CsPm3F10 (space group Fm-3m)
functional: DFT-r2SCAN
mean electron effective mass: 1.90 electron masses

Ga2SeO6 (space group P42/mnm)
functional: DFT-r2SCAN
mean electron effective mass: 0.27 electron masses

KPb2InCl6 (space group R3)
functional: r2SCAN+rVV10
mean electron effective mass: 2.10 electron masses

ZnP2N4 (space group R-3)
functional: DFT-r2SCAN
mean electron effective mass: 1.70 electron masses

BaAg2Te2 (space group I4/mmm)
functional: r2SCAN+rVV10
mean electron effective mass: 0.33 electron masses

CsC6HO4Cl2·2H2O (space group P2_1/c)
functional: r2SCAN+rVV10
mean electron effective mass: 3.70 electron masses

GaSnMoO6 (space group P4_2nm)
functional: r2SCAN+U
mean electron effective mass: 2.30 electron masses

NaDySiO4 (space group Pnma)
functional: DFT-r2SCAN
mean electron effective mass: 0.52 electron masses

LiTaF6 (space group Fm-3m)
functional: DFT-r2SCAN
mean electron effective mass: 11.00 electron masses

HgC12N6H8Br2 (space group P-1)
functional: r2SCAN+rVV10
mean electron effective mass: 3.10 electron masses

CdZnSeS (space group P3m1)
functional: DFT-r2SCAN
mean electron effective mass: 0.15 electron masses

C15H19NO (space group P-1)
functional: r2SCAN+rVV10
mean electron effective mass: 6.50 electron masses

Cs2Cd3Cl8 (space group C2/m)
functional: r2SCAN+rVV10
mean electron effective mass: 0.48 electron masses

K4SrBr6 (space group R-3c)
functional: r2SCAN+rVV10
mean electron effective mass: 0.38 electron masses

Mn2ZrF8 (space group C2/m)
functional: r2SCAN+U
mean electron effective mass: 13.00 electron masses

Li2Ba2CeSe5 (space group C2/m)
functional: r2SCAN+rVV10
mean electron effective mass: 21.00 electron masses

KYTeS (space group R3m)
functional: r2SCAN+rVV10
mean electron effective mass: 0.56 electron masses

K3Ni2Cl7 (space group I4/mmm)
functional: r2SCAN+U
mean electron effective mass: 2.10 electron masses

Mn9Fe4O24 (space group Cm)
functional: r2SCAN+U
mean electron effective mass: 2.90 electron masses

double perovskite NaLa2OsO6
functional: DFT-r2SCAN
mean electron effective mass: 4.80 electron masses

Rb2KCdBr5 (space group I4/mcm)
functional: r2SCAN+rVV10
mean electron effective mass: 0.47 electron masses

Zr2Ni2GaBi (space group I-42d)
functional: DFT-r2SCAN
mean electron effective mass: 0.67 electron masses

C28H34N8O8S2 (space group P-1)
functional: r2SCAN+rVV10
mean electron effective mass: 20.00 electron masses

C6H4FeN3O4S (space group P-1)
functional: r2SCAN+rVV10
mean electron effective mass: 19.00 electron masses